PBEsol predicts that ordered Hf$_{0.5}$Ti$_{0.25}$Zr$_{0.25}$O$_2$ [Amm2] (remark: doubtful: the cell and its end members may not have kept one structure) has an energy of mixing from Hf3ZrO8 and Ti3ZrO8 in the Amm2 structure of 25.70 meV/atom.